DFT results

DD-PBE0 on HSE06 geometries gives a nickel dopant on a silicon site in sinoite (disilicon dinitride oxide) (0 charge state, S = 2, near-C1 symmetry) a total nitrogen spin population of 1.58 electrons, a total nickel spin population of 2.09 electrons, a total oxygen spin population of 0.26 electrons and a total silicon spin population of 0.06 electrons.